DFT results

- Pbca ZrO2 doped with 3.12% Ca on the cation sublattice, with 1.56% charge-compensating plus 3.12% uncompensated vacancies on the O sublattice, stress-free, one quasi-random Zr31CaO61 cell: r²SCAN+rVV10 volume per cation 33.67 Å3
- Sr/Mo-codoped ZrO2 in the antipolar Pbca phase, 6.25 cation% Sr and 6.25 cation% Mo, stress-free, one quasi-random Zr28Sr2Mo2O64 cell: r²SCAN+rVV10 volume per cation 34.06 Å3
- Pca2₁ ZrO2 with 6.25% Tm on cation sites, compensated by vacancies on 1.56% of O sites, stress-free, one quasi-random Zr30Tm2O63 cell, uniform polarization reversal with oxygen crossing the cation planes, through Pbcm: r²SCAN+rVV10 (remark: 4f levels left out) transition-state volume per cation 33.37 Å3, calculated band gap (at the transition state) 3.53 eV
- wurtzite ZnO containing 8.33 at.% beryllium relative to total cations, (0001) film at -3% biaxial strain, one quasi-random Zn44Be4O48 cell, uniform polarization reversal through the layered hexagonal structure: r²SCAN+rVV10 transition-state volume per cation 22.46 Å3, c/a ratio at the transition state 1.771, calculated band gap (at the transition state) 1.45 eV
- layered hexagonal (held flat) ZnO with Mn on 8.33% of the cation sites, stress-free, one quasi-random Zn44Mn4O48 cell: r²SCAN+rVV10 volume per cation 22.62 Å3, ratio of lattice constants c/a 1.297, total magnetic moment of the cell (spin only, ferromagnetic initialization) 20 μ_B
- Pca2₁ Hf0.5Zr0.5O2 with 6.25% Sr on cation sites, compensated by vacancies on 3.12% of O sites, clamped to the polar phase's (001) plane at +2% biaxial strain, in its own lowest orientation, one quasi-random Hf15Zr15Sr2O62 cell: r²SCAN+rVV10 volume per cation 34.58 Å3, mean biaxial stress (tension positive) 4.5 GPa
- polar orthorhombic (Pca21) ZrO2 with Be on 3.12% of the cation sites and compensating vacancies on 1.56% of the O sites, (111) film at +2% biaxial strain, one quasi-random Zr31BeO63 cell, uniform polarization reversal with oxygen crossing the cation planes, through Pbcm: r²SCAN+rVV10 transition-state volume per cation 34.03 Å3, calculated band gap (at the transition state) 3.55 eV
- zinc-blende-type Zn0.67Mg0.33O alloyed with Ca at a cation fraction of 8.33%, stress-free, one quasi-random Zn28Mg16Ca4O48 cell: r²SCAN+rVV10 volume per cation 24.18 Å3
- Hf0.5Zr0.5O2 (polar orthorhombic, No. 29) doped with Y on 3.12% of cation sites and F on 1.56% of anion sites, stress-free, one quasi-random Zr16Hf15YO63F cell, lowest unconstrained path found for polarization reversal in 32 formula units: r²SCAN+rVV10 transition-state volume per cation 33.45 Å3, calculated band gap (at the transition state) 4.62 eV
- antipolar Pbca HfO2 co-doped with 3.12% Y on the cation sublattice and 1.56% H on the anion sublattice, stress-free, one quasi-random Hf31YO63H cell: r²SCAN+rVV10 volume per cation 33.02 Å3
- wurtzite AlN co-doped with Zn (8.33% of cation sites) and Zr (8.33% of cation sites), (0001) film at +2% biaxial strain, one quasi-random Al40Zn4Zr4N48 cell, lowest unconstrained path found for polarization reversal in 48 formula units: r²SCAN+rVV10 transition-state volume per cation 22.32 Å3, c/a ratio at the transition state 1.532, calculated band gap (at the transition state) 2.52 eV
- wurtzite ZnS containing 4.17 at.% magnesium relative to total cations, stress-free, one quasi-random Zn46Mg2S48 cell, uniform polarization reversal through the layered hexagonal structure: r²SCAN+rVV10 transition-state volume per cation 39.15 Å3, c/a ratio at the transition state 1.464, calculated band gap (at the transition state) 1.93 eV